Simulation summary

We ran PBEsol on L11 NiCu (-1.2% (0001) biaxial strain) and found that its lattice strain perpendicular to the (0001) planes is 0.787 %.